{"formula": "CaGa3Al", "sg": "I4mm", "case": "(100) surface, 10.8 Å film", "xc": "PET-OMat-S (machine-learned potential)", "surface formation energy [J m⁻²]": 0.61}
{"formula": "tetragonal CTiV", "sg": "I-42d, tetragonal", "case": "(110) surface, thickness t = 9.7 Å", "xc": "DFT-r2SCAN", "remark": "doubtful: the cells may be in different spin or electronic states, so their differences needn't come from the stated change", "surface formation energy [J m⁻²]": 3.17}
{"formula": "HfTiCu", "sg": "I4mm", "case": "(110) surface, 4.3 Å film", "xc": "DFT-HSE06", "remark": "doubtful: it includes the strain energy of another functional's geometry", "surface formation energy [J m⁻²]": 2.01}
{"formula": "hexagonal AsTa", "sg": "P6_3/mmc, hexagonal", "case": "(10-10) surface, thickness t = 11.6 Å", "xc": "SevenNet-l3i5 (machine-learned potential)", "surface formation energy [J m⁻²]": 1.20}